DFT results

When Cs₄Br₃I (#65) is calculated with AM05, the mean atomic volume is 51.7 A^3/atom.

When SnHgYb (#186) (+2% (0001) biaxial strain) is calculated with DFT (PBEsol), the mean atomic volume is 25.5 A^3/atom.

When CuMgTlS₂ (#13) (P = 1.5 GPa) is calculated with PET-OMAD-S (machine-learned potential), the mean atomic volume is 21.0 A^3/atom.

When TlLiCl₂ (#63) is calculated with CHGNet 0.3.0 (machine-learned potential), the mean atomic volume is 26.9 A^3/atom.